Simulation summary

ZrNb2Mo2 (space group Cmcm) was studied in r²SCAN+rVV10, where its D(E) averaged from about 0.2 eV below to about 0.2 eV above E_F equals 1.090 states/eV per atom.
Within BEEF-vdW, TaNb₇ (space group I4/mmm) is found to have a D(E) averaged from about 0.2 eV below to about 0.2 eV above E_F of 1.558 states/eV per atom.
Within PBEsol, RhNiCu₂ (space group I-4m2) is found to have a D(E) averaged from about 0.2 eV below to about 0.2 eV above E_F of 1.101 states/eV per atom, a ⟨v_F⟩ of 1.796 10⁵ m/s, a spin polarization near the Fermi level of -43.60 %, a G_H of 75.35 GPa, a Young's modulus (Voigt–Reuss–Hill average) of 201.8 GPa and an elastic modulus C11 of 264.8 GPa.
A (11-20)-oriented surface of Mn₂AuN (space group R-3m) (4.3 Å film) was studied in r²SCAN, where its D(E) averaged from about 0.2 eV below to about 0.2 eV above E_F equals 0.605 states/eV per atom, its spin polarization near the Fermi level equals 13.23 % and its max. atomic spin moment m_s equals 3.743 Bohr magnetons.
A free-standing 2D crystal of TaPt₂S₂Se₄ (space group Cm) (1 layer) was studied in r²SCAN+D3(BJ) (remark: doubtful: the k-mesh, or the interpolation on it, may be too coarse), where its D(E) averaged from about 0.2 eV below to about 0.2 eV above E_F equals 0.481 states/eV per atom.
Within SOGGA, the (100) surface of Ni3Fe (space group P4/nmm) (7.3 Å film) is found to have a D(E) averaged from about 0.2 eV below to about 0.2 eV above E_F of 1.419 states/eV per atom, a spin polarization near the Fermi level of -76.15 % and a max. atomic spin moment m_s of 2.859 Bohr magnetons.
Zr2MoAu (space group P4/mmm) was studied in HSE06, where its D(E) averaged from about 0.2 eV below to about 0.2 eV above E_F equals 0.607 states/eV per atom and its ⟨v_F⟩ equals 4.915 10⁵ m/s.
The (110) surface of NbV4W5 (space group P4/mmm) (4.4 Å film) was studied in r²SCAN, where its D(E) averaged from about 0.2 eV below to about 0.2 eV above E_F equals 1.322 states/eV per atom.
A (110)-oriented surface of ZrPtZn₂ (space group F-43m) (4.5 Å film) was studied in HSE06, where its D(E) averaged from about 0.2 eV below to about 0.2 eV above E_F equals 0.522 states/eV per atom.
A (001)-oriented surface of Ni₂SeTe₂ (space group P-1) (5.0 Å film) was studied in HSEsol, where its D(E) averaged from about 0.2 eV below to about 0.2 eV above E_F equals 0.570 states/eV per atom.
Within rVV10, a sheet of OsOF3 (space group Cmcm) (1 layer) (remark: doubtful: the average over energy may be far from the value at the Fermi level itself, and can even change the other way) is found to have a D(E) averaged from about 0.2 eV below to about 0.2 eV above E_F of 0.202 states/eV per atom.
Within r²SCAN+SOC, a (100)-oriented surface of ZrCuGa (space group Pnma) (6.5 Å film) is found to have a D(E) averaged from about 0.2 eV below to about 0.2 eV above E_F of 0.916 states/eV per atom.
A (110)-oriented surface of HfTaMn₂ (space group P4/mmm) (4.3 Å film) was studied in BEEF-vdW, where its D(E) averaged from about 0.2 eV below to about 0.2 eV above E_F equals 1.295 states/eV per atom, its spin polarization near the Fermi level equals -42.23 % and its max. atomic spin moment m_s equals 1.783 Bohr magnetons.
WRh (space group P4/mmm) was studied in r²SCAN, where its D(E) averaged from about 0.2 eV below to about 0.2 eV above E_F equals 0.458 states/eV per atom and its ⟨v_F⟩ equals 7.557 10⁵ m/s.
Within HSE06, CaTi2Ir2 (space group I4/mmm) is found to have a D(E) averaged from about 0.2 eV below to about 0.2 eV above E_F of 0.611 states/eV per atom.
Within PBEsol, a (010)-oriented surface of MgLa₂IrO₆ (space group P2₁/c) (8.4 Å film) is found to have a D(E) averaged from about 0.2 eV below to about 0.2 eV above E_F of 0.367 states/eV per atom, a spin polarization near the Fermi level of -69.48 % and a max. atomic spin moment m_s of 0.465 Bohr magnetons.
A (110)-oriented surface of Sc₄Pd₅Ag (space group P4/mmm) (9.3 Å film) was studied in HSE06 (remark: doubtful), where its D(E) averaged from about 0.2 eV below to about 0.2 eV above E_F equals 0.378 states/eV per atom.
Within HSE06, a (010) surface slab of V₃W₃Cr₂ (about 8 Å thick ({110} on the underlying tetragonal axes), with Ta for the outermost V) (remark: doubtful) is found to have a D(E) averaged from about 0.2 eV below to about 0.2 eV above E_F of 0.588 states/eV per atom.
A (100) surface slab of Zr₂Co₂Sn (about 11 Å thick (on the ordered crystal's own axes)) was studied in HSE06, where its D(E) averaged from about 0.2 eV below to about 0.2 eV above E_F equals 0.468 states/eV per atom.
Within N12, Ca₂Pt₂Sn (space group Immm) is found to have a D(E) averaged from about 0.2 eV below to about 0.2 eV above E_F of 0.525 states/eV per atom.
La₂PdIn₂ (space group C2/m) was studied in r²SCAN+SOC, where its D(E) averaged from about 0.2 eV below to about 0.2 eV above E_F equals 0.707 states/eV per atom.
Within PBEsol, the (100) surface of Rh2AgGa2 (space group P4/mbm) (14.2 Å film) is found to have a D(E) averaged from about 0.2 eV below to about 0.2 eV above E_F of 0.428 states/eV per atom.
Within PBEsol, HfTaB4 (space group P6/mmm) is found to have a D(E) averaged from about 0.2 eV below to about 0.2 eV above E_F of 0.208 states/eV per atom.
The (110) surface of PtCu2Al (space group F-43m) (4.2 Å film) was studied in HSE06 (remark: doubtful), where its D(E) averaged from about 0.2 eV below to about 0.2 eV above E_F equals 0.295 states/eV per atom.
The (010) surface of WMo2Ge6 (space group Immm) (8.2 Å film) was studied in PBEsol, where its D(E) averaged from about 0.2 eV below to about 0.2 eV above E_F equals 0.680 states/eV per atom.
A (100)-oriented surface of HfPtPdCu (space group I-4m2) (9.9 Å film) was studied in LDA, where its D(E) averaged from about 0.2 eV below to about 0.2 eV above E_F equals 0.683 states/eV per atom.
A (001)-oriented surface of TiVGe (space group P4/nmm) (21.0 Å film) was studied in r²SCAN+D3(BJ), where its D(E) averaged from about 0.2 eV below to about 0.2 eV above E_F equals 0.630 states/eV per atom, its spin polarization near the Fermi level equals 22.06 % and its max. atomic spin moment m_s equals 0.884 Bohr magnetons.
A (010)-oriented surface of LaRuSi₂ (space group P2₁/m) (6.1 Å film) was studied in PBEsol, where its D(E) averaged from about 0.2 eV below to about 0.2 eV above E_F equals 0.636 states/eV per atom.
Within HISS, In6Ga2Bi (space group C2/m) (remark: doubtful) is found to have a D(E) averaged from about 0.2 eV below to about 0.2 eV above E_F of 0.375 states/eV per atom.
Within r²SCAN, a (0001) surface slab of Cu₂Sn₃ (about 8 Å thick, with Ni for the outermost Cu) (remark: doubtful) is found to have a D(E) averaged from about 0.2 eV below to about 0.2 eV above E_F of 0.596 states/eV per atom.
Within HSE12s, a (001)-oriented surface of Pt₃Sn₄ (space group C2/m) (16.2 Å film) is found to have a D(E) averaged from about 0.2 eV below to about 0.2 eV above E_F of 0.364 states/eV per atom.
Within HSE06, a (001)-oriented surface of PdPS (space group P2₁3) (5.8 Å film) is found to have a D(E) averaged from about 0.2 eV below to about 0.2 eV above E_F of 0.197 states/eV per atom.